Calculated properties

## SrAgO2 [P4/mmm], Mn substituting for Ag, 1 in 8
DFT (PBEsol) results
density of states within about 0.4 eV of the Fermi level: 0.162 states/eV per atom
spin polarisation near the Fermi level: 25.57 %
net spin moment of the cell: 3.986 μB
largest spin moment on one atom: 3.080 μB

## NiRh3Ag2Cu6 [I4mm]
DFT (PBEsol) results
energy of formation: 0.13 eV/atom

## K2TaNbO6 [Imm2], neutral O vacancy (site 1 of 3), 30-atom cell
DSH results
remark: doubtful: the moment doesn't fit the electron count, so bands are partly filled on this k-mesh
calculated widest gap near the Fermi level: 3.292 eV
calculated gap between filled and empty levels: 0.000 eV
net spin moment of the cell: 1.75 μB
largest spin moment on one atom: 0.182 μB
lab value: undoped KTa0.5Nb0.5O3 (alloy): band gap 3.6 eV

## NaCd2InS4 [Cm]
DD-r2SCANH results
calculated band gap: 2.81 eV

## Ba2Pd6AlAs [#166]
WC results
density of states within about 0.4 eV of the Fermi level: 0.379 states/eV per atom

## MnAu3, (100)-cut slab, about 8 Å thick, with Pd for the outermost Au
HSE12s results
density of states within about 0.2 eV of the Fermi level: 0.276 states/eV per atom
spin polarisation near the Fermi level: -7.31 %
largest spin moment on one atom: 4.696 μB

## ThCu2P2 [#164], (11-20) slab, 5.9 Å film
DFT (r2SCAN) results
surface energy: 1.20 J/m2

## Ru4Ir5 [#139]
DFT (PBEsol) results
lowest optical phonon at the zone centre (negative if imaginary): 129.1 cm⁻¹

## MoPd2 [#63], (100) slab, 8.2 Å film
hybrid DFT (HSE06) results
calculated band gap: 0.00 eV

## Cd2OSe [I-42d], (110) surface, 5.9 Å film
DFT (r2SCAN) results
electron affinity: 4.32 eV

## Mg4In3Ga2, (110)-cut slab, about 8 Å thick (on the ordered crystal's own axes), with Al for the outermost In
DFT (PBEsol) results
mean distance to the nearest neighbour: 2.725 Å
height between the outermost atoms: 5.826 Å
distance from a replaced site to the nearest atom of the rest of the film: 2.619 Å

## Hf3Zr3Co4Si6 [Amm2], Fe substituting for Co (site 2 of 2), 1 in 12
DFT (r2SCAN) results
lattice constant a: 12.81 Å
lattice constant b: 3.817 Å
lattice constant c: 9.956 Å
mean distance from the doped site to its 4 nearest neighbours: 2.314 Å
change in volume per atom: 0.061 %

## K3LaBr6 [#148], (11-20) slab, 12.4 Å film
PET-OMat-S (machine-learned potential) results
surface energy: 0.18 J/m2

## LiLa2FeO6 [#148], tantalum incorporated on the lanthanum sublattice (Ta_La), 1 in 8
HLE16 results
remark: not the ground state
net spin moment of the cell: 14 μB
largest spin moment on one atom: 3.241 μB

## CoCuAl3 [#160]
HSE12 results
density of states within about 0.4 eV of the Fermi level: 0.268 states/eV per atom
spin polarisation near the Fermi level: -15.98 %
largest spin moment on one atom: 1.921 μB

## TaWS4 [Pmmn], V substituting for Ta, 1 in 4
r2SCAN+D3(BJ)-ATM results
density of states within about 0.4 eV of the Fermi level: 0.410 states/eV per atom